| Compound | Space group | Case | Method | Remark | Result |
|---|---|---|---|---|---|
| wolframite-type gallium orthotantalate | - | elements: metals | DFT-r2SCAN | - | energy of the cheapest swap of two unlike atoms 1.00 eV |
| GdPaZr6O16 | P1 | - | DFT-r2SCAN | - | shear modulus 82 GPa; Young's modulus 210 GPa |
| Tl2OsO6 | P42/mnm | - | PBE0 | - | calculated band gap 1.7 eV |
| Ga21Si2As21 | P1 | - | r2SCANh | - | volume 22 Å³ per atom |
| La2CuO2(O2)2 | P-1 | (01-1) surface plane | r2SCAN+U+rVV10 | may be polar | surface energy 1.0 J/m² |
| DyNiTl | P-62m | interstitial H atom | DFT-r2SCAN | in a cell of 18 atoms | binding energy of one added H atom 0.85 eV; volume that one added H atom takes up 1.8 Å³ |
| CrRu3 | P63/mmc | (0001) surface plane | DFT-r2SCAN | - | surface energy 2.5 J/m² |
| AlMo(PO4)3 | P21/c | - | DFT-r2SCAN | - | volume 12 Å³ per atom |